DFT results

When B19 AuTi martensite (-1% biaxial strain parallel to (100)) is calculated with PET-OMat-S (machine-learned potential), the elastic strain energy is 2.468 meV/atom and the mean in-plane stress (negative in compression) is -2.345 GPa.
We ran MACE-MPA-0 (machine-learned potential) on monoclinic GaAl2InBAs5 in Cm (+3% biaxial strain parallel to (001)) and found that its elastic strain energy is 11.66 meV/atom and its mean in-plane stress (negative in compression) is 2.659 GPa.
When InN (uniaxial strain ε = -1.5% along [1-100]) is calculated with GFN1-xTB (tight binding), the elastic strain energy is 1.036 meV/atom and the uniaxial stress (+ tensile, − compressive) is -1.265 GPa.
When orthorhombic ZnMg3O4 in Cmmm (+2% biaxial strain parallel to (001)) is calculated with PET-MAD-S 1.6 (machine-learned potential), the elastic strain energy is 8.302 meV/atom and the mean in-plane stress (negative in compression) is 6.897 GPa.
When tetragonal GeSi3 in I-42d (uniaxial strain ε = +1.5% along [100]) is calculated with Tersoff (force field), the elastic strain energy is 1.441 meV/atom and the uniaxial stress (+ tensile, − compressive) is 1.500 GPa.
We ran DFT (PBEsol) on rhombohedral SnMg4Se2Te3 in R3m (+2% biaxial (0001) strain at constant perpendicular cell length) and found that its elastic strain energy is 7.236 meV/atom and its mean in-plane stress (negative in compression) is 2.252 GPa.
When cubic BaSi2 (+2.4% biaxial strain parallel to (001)) is calculated with DFT (PBEsol), the elastic strain energy is 7.916 meV/atom and the mean in-plane stress (negative in compression) is 2.138 GPa.
We ran PET-OMat-S (machine-learned potential) on monoclinic YLaRbKTe4 in P2/m (+1.6% biaxial strain parallel to (001)) and found that its elastic strain energy is 3.027 meV/atom and its mean in-plane stress (negative in compression) is 0.762 GPa.
When rhombohedral ZrSn2Se6 in R-3 (-3.6% biaxial strain parallel to (0001)) is calculated with r2SCAN+D3(BJ), the elastic strain energy is 27.75 meV/atom and the mean in-plane stress (negative in compression) is -4.960 GPa.
We ran r2SCAN meta-GGA on HfO2 in Pca21 (-3% biaxial strain in the (001) plane, other dimensions held) and found that its elastic strain energy is 38.30 meV/atom and its mean in-plane stress (negative in compression) is -19.78 GPa.
When rhombohedral Zn4HgSe2Te3 in R3m (+2.4% [11-20] uniaxial strain, lateral dimensions fixed) is calculated with DFT (PBEsol), the elastic strain energy is 3.726 meV/atom and the uniaxial stress (+ tensile, − compressive) is 1.849 GPa.
When orthorhombic Bi2ZnCaBa in Cmc21 (+1.5% biaxial strain parallel to (001)) is calculated with DFT (PBEsol), the elastic strain energy is 3.700 meV/atom and the mean in-plane stress (negative in compression) is 1.238 GPa.
We ran MACE-MPA-0+D3(BJ) (machine-learned potential) on tetragonal ReRb2CsO4 in I-4 (+1.6% biaxial strain parallel to (001)) and found that its elastic strain energy is 2.188 meV/atom and its mean in-plane stress (negative in compression) is 0.982 GPa.
We ran r2SCAN meta-GGA on orthorhombic TlLiCl2 in Cmcm (+1.5% biaxial strain parallel to (010)) and found that its elastic strain energy is 0.943 meV/atom and its mean in-plane stress (negative in compression) is 0.386 GPa.
When rhombohedral perovskite AlLaO3 (-1.5% biaxial strain parallel to (0001)) is calculated with DFT (PBEsol), the elastic strain energy is 6.840 meV/atom and the mean in-plane stress (negative in compression) is -6.922 GPa.
When monoclinic SiC in C2/m (-3.6% [100] uniaxial strain, lateral dimensions fixed) is calculated with OFR2, the elastic strain energy is 20.64 meV/atom and the uniaxial stress (+ tensile, − compressive) is -16.65 GPa.